## Zr<sub>3</sub>GeO (Cmcm)
r²SCAN results
average vibrational frequency of the zirconium atoms: 176 1/cm
average vibrational frequency of the germanium atoms: 193 1/cm
average vibrational frequency of the oxygen atoms: 364 1/cm

## kesterite Cu<sub>2</sub>BeSnSe<sub>4</sub>
r²SCAN results
average vibrational frequency of the copper atoms: 117 1/cm
average vibrational frequency of the beryllium atoms: 435 1/cm
average vibrational frequency of the tin atoms: 140 1/cm
average vibrational frequency of the selenium atoms: 158 1/cm

## Sb<sub>4</sub>Se<sub>3</sub>S<sub>3</sub> (P2<sub>1</sub>/m)
r2SCAN+rVV10 results
average vibrational frequency of the antimony atoms: 102 1/cm
average vibrational frequency of the selenium atoms: 133 1/cm
average vibrational frequency of the sulfur atoms: 206 1/cm

## HoMoB4 (Pbam)
r²SCAN results
average vibrational frequency of the holmium atoms: 138 1/cm
average vibrational frequency of the molybdenum atoms: 252 1/cm
average vibrational frequency of the boron atoms: 612 1/cm

## KMnCl<sub>3</sub>·2H<sub>2</sub>O (P-1)
r2SCAN+U results
average vibrational frequency of the potassium atoms: 97 1/cm
average vibrational frequency of the manganese atoms: 159 1/cm
average vibrational frequency of the oxygen atoms: 380 1/cm
average vibrational frequency of the hydrogen atoms: 1648 1/cm
average vibrational frequency of the chlorine atoms: 141 1/cm

## PtSe<sub>2</sub> (R-3m)
r2SCAN+rVV10 results
average phonon frequency ⟨ω⟩: 166 1/cm
Θ<sub>D</sub> from the first moment of the phonon DOS: 319 K
largest phonon band gap: 0 1/cm
ZPE: 30.9 meV atom⁻¹
specific heat c<sub>v</sub> at 298 K: 0.200 J g⁻¹ K⁻¹

## Ba<sub>2</sub>FeO<sub>3</sub>F (P4/nmm)
r2SCAN+U results
average vibrational frequency of the barium atoms: 112 1/cm
average vibrational frequency of the iron atoms: 254 1/cm
average vibrational frequency of the oxygen atoms: 358 1/cm
average vibrational frequency of the fluorine atoms: 171 1/cm

## InSbSe (Cm)
r2SCAN+rVV10 results
average vibrational frequency of the indium atoms: 119 1/cm
average vibrational frequency of the antimony atoms: 108 1/cm
average vibrational frequency of the selenium atoms: 141 1/cm

## Ag<sub>3</sub>Fe(CN)<sub>6</sub> (P-31m)
r²SCAN results
average vibrational frequency of the silver atoms: 94 1/cm
average vibrational frequency of the iron atoms: 341 1/cm
average vibrational frequency of the carbon atoms: 713 1/cm
average vibrational frequency of the nitrogen atoms: 552 1/cm

## LiTa3O8 (C2/c)
r²SCAN results
average vibrational frequency of the lithium atoms: 270 1/cm
average vibrational frequency of the tantalum atoms: 176 1/cm
average vibrational frequency of the oxygen atoms: 466 1/cm

## Ba<sub>2</sub>(CN<sub>2</sub>)Cl<sub>2</sub> (C2/m)
r2SCAN+rVV10 results
average vibrational frequency of the barium atoms: 93 1/cm
average vibrational frequency of the carbon atoms: 843 1/cm
average vibrational frequency of the nitrogen atoms: 535 1/cm
average vibrational frequency of the chlorine atoms: 140 1/cm

## InCrO3 (Pnma)
r2SCAN+U results
average vibrational frequency of the indium atoms: 159 1/cm
average vibrational frequency of the chromium atoms: 325 1/cm
average vibrational frequency of the oxygen atoms: 452 1/cm